ordered Sn₀.₅Si₀.₅O₂ (space group Pnc2, No. 30) by rigid-ion Morse (force field) (remark: doubtful: it relaxed to a cell whose proportions differ from the given one's by over 8%) -> K_0 176 GPa
BaSr2CdGe4Si (space group Cm) by PET-MAD-S 1.6 (machine-learned potential) -> K_0 45 GPa